First-principles data

[SCAN] Ga₂Al₃P₂As₃ (Cm, monoclinic), (010) face, thickness t = 5.9 Å: conduction band minimum below the vacuum level = 5.1 eV
[DFT-PBE] Cd₅S₂SeTe₂ (R3m, rhombohedral), (11-20) face, thickness t = 6.5 Å: conduction band minimum below the vacuum level = 3.7 eV
[DFT-r2SCAN] R8 germanium, (10-10) face, H-capped slab of thickness 9.4 Å: conduction band minimum below the vacuum level = 4.1 eV
[DFT-r2SCAN] Sn₃Se₂Te (Immm, orthorhombic), (100) face, thickness t = 8.7 Å: conduction band minimum below the vacuum level = 3.9 eV
[revPBE+D3] KMgAs (P6₃mc, hexagonal), (11-20) face, thickness t = 6.7 Å: conduction band minimum below the vacuum level = 2.4 eV
[DFT-PBE] cubic aluminium antimonide, (110) face, thickness t = 4.4 Å: conduction band minimum below the vacuum level = 3.7 eV [experiment: electron affinity 3.65 eV (single crystal, (110) face, photoelectric threshold minus gap)]
[DFT (LDA)] chalcopyrite CuGaSe2 (I-42d), (110) surface, 5.9 Å film: conduction band minimum below the vacuum level = 5.0 eV [experiment: CuGaSe2 (I-42d): electron affinity 4 eV]
[DFT (LDA)] Sb₂STe₂ (R3m, rhombohedral), free-standing 2D crystal, 2L (remark: doubtful): conduction band minimum below the vacuum level = 5.7 eV
[PW91] NbP (niobium monophosphide) (I4₁md, tetragonal), (110) face, thickness t = 8.2 Å: conduction band minimum below the vacuum level = 4.0 eV
[PBE+D4] CdSbSe3 (C2/m), sheet, 1 layer: conduction band minimum below the vacuum level = 4.8 eV
[DFT-PBEsol] Hf3S5Se (R3), sheet, 1 layer: conduction band minimum below the vacuum level = 5.1 eV
[HSE06@PBE] InAlO₃ (R3c, rhombohedral), (11-20) face, thickness t = 10.3 Å: conduction band minimum below the vacuum level = 4.5 eV
[DFT-PBE] NaLiS2 (C2/m), (010) surface, 9.2 Å film: conduction band minimum below the vacuum level = 3.5 eV
[DFT-PBE] CdSnS3 (R-3), (11-20) surface, 6.6 Å film: conduction band minimum below the vacuum level = 4.8 eV
[DFT-HSE06] rock-salt lead monoselenide (Fm-3m, cubic), (001) face, thickness t = 9.2 Å: conduction band minimum below the vacuum level = 3.5 eV [experiment: PbSe (Fm-3m): electron affinity 4.2 eV]
[PBE+D3] wurtzite indium mononitride, (11-20) face, thickness t = 9.0 Å: conduction band minimum below the vacuum level = 5.0 eV [experiment: InN (P63mc): electron affinity 5.8 eV (approximate)]
[HSE06@PBE] Cd2ZnCl6 (C2/m), sheet, 2 layers: conduction band minimum below the vacuum level = 3.7 eV
[DFT-PBE] HgS (P63mc), (10-10) surface, 11.0 Å film: conduction band minimum below the vacuum level = 5.1 eV
[DFT-PBE] Sn₂SiGe₃ (P3m1, trigonal), (11-20) face, H-capped slab of thickness 6.4 Å: conduction band minimum below the vacuum level = 3.6 eV
[DFT (LDA)] trigonal GST-124, free-standing 2D crystal, 2L: conduction band minimum below the vacuum level = 3.7 eV
[DFT (LDA)] MgGeBr6 (R3), sheet, 2 layers (remark: doubtful): conduction band minimum below the vacuum level = 5.9 eV
[DFT-PBE] monoclinic hafnium dioxide, (001) face, thickness t = 7.9 Å (remark: doubtful: a label or description may not fit the structure that was computed): conduction band minimum below the vacuum level = 2.9 eV [experiment: HfO2 (phase not stated): electron affinity 2.5 eV]
[HSE06@PBE] α-cristobalite SiO2 (P41212), (001) surface, 5.3 Å film: conduction band minimum below the vacuum level = 3.7 eV [experiment: SiO2 (phase not stated): electron affinity 0.9 eV]
[DFT-PBEsol] MgHg₂S₂Se (P3m1, trigonal), (11-20) face, thickness t = 6.3 Å: conduction band minimum below the vacuum level = 4.3 eV